DFT results

rev-vdW-DF2//r²SCAN+rVV10 run on (101)-oriented alpha-cristobalite SiO2 with a silanol number of 4.9 OH/nm2 (all single silanols), reaction O-SiH2(NHtBu)* + NH2 → O-SiH(NHtBu)* + NH3 (hydrogen abstraction by a radical; following O-H* + SiH2(NHtBu)2 → O-SiH2(NHtBu)* + tBuNH2; the grafted Si is bonded to one O of the surface), slab area 1.63 nm² per cell (remark: not checked against measurements; no other adsorption site was searched) finished: reactant Ead (negative for exothermic adsorption) = -0.47 eV